DFT results

orthorhombic GePdPtSi (Pmn21, no. 31), gallium-on-germanium substitution (Ga_Ge), with 25% gallium; LDA; density of states within about 0.4 eV of the Fermi level: 0.258 states/eV per atom
monoclinic iridium zinc aluminum boride (Ir4ZnAlB4) (C2/m, no. 12), neutral hydrogen interstitial (H_i), calculated in a cell of 30 atoms; r2SCAN; density of states within about 0.4 eV of the Fermi level: 0.193 states/eV per atom